When a two-dimensional (2D) nanosheet of WSSe (-2.4% biaxial strain in its plane) is calculated with DFT-PBEsol, the softest optical mode frequency at q = 0 (negative if unstable) is 203.8 1/cm.
We ran DFT-PBEsol on Ca$_2$ZrTiO$_6$ [Fm$\bar{3}$m, cubic] and found that its softest optical mode frequency at q = 0 (negative if unstable) is -224.7 1/cm, its mean electronic dielectric constant ε$_∞$ is 5.364, its direction-averaged n(0) is 2.316 and its birefringence n$_∥$ − n$_⊥$ relative to the optic axis is 0.000.
We ran DFT-PBEsol on Y$_2$SSe$_2$ [P$\bar{6}$m2, hexagonal] (-1% biaxial strain in the (0001) plane) and found that its softest optical mode frequency at q = 0 (negative if unstable) is -92.39 1/cm and its mean electronic dielectric constant ε$_∞$ is 6.505.
We ran DFT-PBE on ScInGa2N4 [Pm] and found that its softest optical mode frequency at q = 0 (negative if unstable) is 98.35 1/cm and its mean electronic dielectric constant ε$_∞$ is 6.720.
When ZrPtS$_4$ [P2/m, monoclinic] is calculated with MACE-MPA-0+D3(BJ) (machine-learned potential), the softest optical mode frequency at q = 0 (negative if unstable) is -58.86 1/cm.
When α-quartz beryllium fluoride [P3$_1$21, trigonal] is calculated with DFT-PBEsol, the softest optical mode frequency at q = 0 (negative if unstable) is 87.02 1/cm, the mean electronic dielectric constant ε$_∞$ is 1.832, the direction-averaged n(0) is 1.354 and the birefringence n$_∥$ − n$_⊥$ relative to the optic axis is 0.003. Experiment gives BeF2 (phase not stated) a refractive index of 1.328 (at 589 nm).
We ran rigid-ion Morse (force field) on Ba$_2$ZrTiO$_6$ [P4mm, tetragonal] (+2% uniaxial strain along [100]) (remark: doubtful) and found that its softest optical mode frequency at q = 0 (negative if unstable) is 103.7 1/cm.
When InBPAs [R3m, rhombohedral] is calculated with PET-OMat-S (machine-learned potential), the softest optical mode frequency at q = 0 (negative if unstable) is 77.40 1/cm.